orthorhombic nickel arsenate
functional: r2SCAN+U
G: 76 GPa
Young's modulus (Y): 196 GPa

orthorhombic silicon monotelluride [Cmc21, no. 36]
functional: r2SCAN+rVV10
G: 19 GPa
Young's modulus (Y): 46 GPa

orthorhombic CrMnSc [Amm2, no. 38]
functional: GGA-PBEsol
G: 46 GPa
Young's modulus (Y): 127 GPa

hexagonal BiGaMg14 [P-6m2, no. 187]
functional: r²SCAN
G: 18 GPa
Young's modulus (Y): 47 GPa

monoclinic CrPSe3 [C2/m, no. 12]
functional: r2SCAN+rVV10
G: 18 GPa
Young's modulus (Y): 46 GPa

trigonal I3Ir2La4 [P-3m1, no. 164]
functional: r2SCAN+rVV10
G: 16 GPa
Young's modulus (Y): 42 GPa

quaternary Heusler AlCoFeTi
functional: r2SCAN+rVV10
G: 152 GPa
Young's modulus (Y): 368 GPa

rhombohedral zinc sulfide [R3m, no. 160]
functional: r2SCAN+rVV10
G: 35 GPa
Young's modulus (Y): 93 GPa
experiment: ZnS (phase not stated): Young's modulus = 74.5 GPa; ZnS (β, F-43m): shear modulus = 31.2 GPa

monoclinic Ca2HgSe3 [Cc, no. 9]
functional: r2SCAN+rVV10
G: 5 GPa
Young's modulus (Y): 15 GPa

orthorhombic BaCaSn [Pnma, no. 62]
functional: r²SCAN
G: 20 GPa
Young's modulus (Y): 48 GPa

triclinic Fe7O20P4 [P-1, no. 2]
functional: r2SCAN+U
G: 64 GPa
Young's modulus (Y): 168 GPa

MgZr3Zn4 [I4/mmm]
functional: r²SCAN
G: 48 GPa
Young's modulus (Y): 124 GPa